AsIn$_{6}$NP$_{4}$ (space group R3), (0001)-plane biaxial strain: -1%; GFN1-xTB (tight binding); E$_{strain}$: 1.794 meV per atom; ⟨σ$_{∥}$⟩ (tension positive): -1.160 GPa
AsI$_{5}$Pb$_{4}$ (space group C2/m); DSH; calculated band gap: 1.40 eV